acetylacetone (enol) adsorbed on TiN(111), with a full layer of F in the places of the next N, coverage 1.08 per nm², intact
functional: r2SCAN+rVV10
remark: an idealized termination
shortest nonbonded O···Ti distance between adsorbate O and surface Ti: 3.69 angstrom
largest change in O-H bond length on adsorption: -0.010 angstrom